DFT results

Task: estimate the r2SCAN result for a (110) slab of CuZn<sub>2</sub>AlS<sub>4</sub> (I-42m).
Answer: surface energy 0.6 J m⁻²

Q: What does r2SCAN give for the (-111) surface of In7GaGe7O24(CO4) (P1)?
A: The surface energy is 1.1 J m⁻².

Task: estimate the r2SCAN+U result for a (110) slab of double perovskite Ca<sub>2</sub>FeTaO<sub>6</sub>.
Answer: surface energy 1.4 J m⁻²

Q: What does r2SCAN give for the (111) surface of CuAl3PN5 (C2221) (remark: may be polar)?
A: The surface energy is 2.5 J m⁻².